Simulation summary

crystal & case & functional & remark & result \\
\hline
fluorinated (001) surface of monoclinic HfO$_{2}$ with a bridging F coverage of 7.6 nm⁻² & surface Hf atom (bonded to 4 O and 2 F, and to N of the adsorbate; 1.0 Å below the adsorbate-free surface's top heavy atom) beside intact adsorbed NH3, 0.95 nm⁻² coverage & PBEsol ΔSCF on r²SCAN+rVV10 geometries & its lab check passed, but had no case like this; one of several forms of this termination; the surface is metastable, as it has a lower form; less sure for a transition metal in a compound & Hf 4f7/2 binding energy shift relative to the substrate peak 0.06 eV \\
α-cristobalite SiO2(101) with 2.4 OSiMe3 and 2.4 OH per nm² & Hf atom (in a molecule with no bond to the surface; bonded to 3 N and 5 C) of intact adsorbed HfCp(NMe2)3, coverage 0.61 per nm² & HSE06 ΔSCF on r²SCAN+rVV10 geometries & not checked against measurements; one of several forms of this termination; less sure for a transition metal in a compound & shift in Hf 4f7/2 binding energy from that of Hf bound to 3 N and 5 C in tris(dimethylamido)cyclopentadienylhafnium vapour -0.71 eV \\
hydroxylated m-ZrO$_{2}$($\bar{1}$11) at a bridging OH coverage of 4.5 nm⁻² & Hf atom (bonded to O and 11 C, and to O of the surface) of intact adsorbed Hf(MeCp)2Me(OMe), 0.75 nm⁻² coverage & r²SCAN ΔSCF on r²SCAN+rVV10 geometries & not checked against measurements; less sure for a transition metal in a compound & core-level Hf 4f7/2 binding-energy shift (relative to Hf bonded to O and 11 C in gaseous Hf(MeCp)2Me(OMe)) -0.02 eV; initial-state part of the Hf 4f7/2 shift (relative to Hf bonded to O and 11 C in gaseous Hf(MeCp)2Me(OMe)) 1.05 eV; final-state (screening) part of the Hf 4f7/2 shift (relative to Hf bonded to O and 11 C in gaseous Hf(MeCp)2Me(OMe)) -1.07 eV \\
clean Y$_{2}$O$_{3}$(111) (bixbyite, space group Ia-3) & Hf atom (in Cl3Hf; bonded to 3 Cl, and to 3 O of the surface) of reacted HfCl4 (split into Cl3Hf (on O and Y) and Cl (on Y)), 0.52 nm⁻² coverage & r²SCAN ΔSCF on r²SCAN+rVV10 geometries & not checked against measurements; other products may be lower; less sure for a transition metal in a compound & Hf 4f7/2 CLS relative to Hf coordinated to 4 Cl in an isolated HfCl$_{4}$ molecule -3.33 eV; Hf 4f7/2 BE shift, initial-state part (reference: Hf bonded to 4 Cl in gas-phase HfCl$_{4}$) -2.21 eV; final-state contribution to the Hf 4f7/2 core-level shift relative to Hf bonded to 4 Cl in gas-phase HfCl$_{4}$ -1.12 eV \\
bare (110)-oriented tungsten surface & Hf atom (bonded to 4 N) of intact adsorbed Hf(NEtMe)4, 0.67 nm⁻² coverage & RPBE ΔSCF on r²SCAN+rVV10 geometries & not checked against measurements; less sure for a transition metal in a compound & core-level Hf 4f7/2 binding-energy shift (relative to Hf bonded to 4 N in gaseous Hf(NEtMe)4, after adding the adsorbate-free surface's work function) -0.18 eV \\
H-covered Ru(0001) (θ = 1 ML, fcc sites) & Hf atom (in a molecule with no bond to the surface; bonded to 4 O) of intact adsorbed Hf(OMe)4, 0.99 nm⁻² coverage & RPBE ΔSCF on r²SCAN+rVV10 geometries & not checked against measurements; the hole is probably overscreened in this small cell; less sure for a transition metal in a compound & core-level Hf 4f7/2 binding-energy shift (relative to Hf bonded to 4 O in gaseous Hf(OMe)4, after adding the adsorbate-free surface's work function) -0.45 eV \\
clean AlN(10$\bar{1}$0) & Hf atom (in C9H24HfN3; bonded to 3 N, and to 2 N of the surface) of reacted Hf(NEtMe)4 (split into C9H24HfN3 (on Al and N) and C3H8N (on Al)), 0.59 nm⁻² coverage & HSE06 ΔSCF on r²SCAN+rVV10 geometries & not checked against measurements; other products may be lower; less sure for a transition metal in a compound & chemical shift of the Hf 4f7/2 binding energy relative to hafnium bonded to 4 nitrogen atoms in gaseous tetrakis(ethylmethylamido)hafnium 1.17 eV \\
bare Ge(100), with buckled dimers (p(2×2)) & Hf atom (bonded to 3 N and 5 C, and to Ge of the surface) of intact adsorbed HfCp(NMe2)3, coverage 0.78 per nm² & r²SCAN ΔSCF on r²SCAN+rVV10 geometries & not checked against measurements; partly dissociated, with a bond stretched by over 18%; less sure, as electrons probably drifted into a level that the hole pulls down; less sure for a transition metal in a compound & shift in Hf 4f7/2 binding energy from that of Hf bound to 3 N and 5 C in tris(dimethylamido)cyclopentadienylhafnium vapour 0.83 eV; final-state (screening) part of the Hf 4f7/2 shift (relative to Hf bonded to 3 N and 5 C in gaseous HfCp(NMe2)3) -2.06 eV \\
hydroxylated alpha-phase Al$_{2}$O$_{3}$ (0001) with 15.3 × 10¹⁴ bridging OH groups per cm² & Hf atom (in a molecule with no bond to the surface; bonded to 4 N) of intact adsorbed Hf(NEtMe)4, 0.73 nm⁻² coverage & r²SCAN ΔSCF on r²SCAN+rVV10 geometries & not checked against measurements; less sure for a transition metal in a compound & chemical shift of the Hf 4f7/2 binding energy relative to hafnium bonded to 4 nitrogen atoms in gaseous tetrakis(ethylmethylamido)hafnium -0.31 eV; initial-state part of the Hf 4f7/2 binding-energy shift relative to Hf bonded to 4 N in gaseous Hf(NEtMe)4 0.36 eV; final-state (screening) contribution to the Hf 4f7/2 core-level shift relative to Hf bonded to 4 N in gaseous Hf(NEtMe)4 -0.67 eV \\